First-principles data

Ga4P2AsSb (No. 115)
functional: HLE17
electron effective mass m*: 0.06 m_e

NaCsSe (No. 187)
functional: WC
electron effective mass m*: 0.25 m_e

Rb2PdCl3Br (Amm2)
functional: DFT-PBEsol
remark: doubtful
electron effective mass m*: 1.03 m_e

Pb4SSe2Te (No. 160)
functional: DFT-PBEsol
remark: doubtful
electron effective mass m*: 0.11 m_e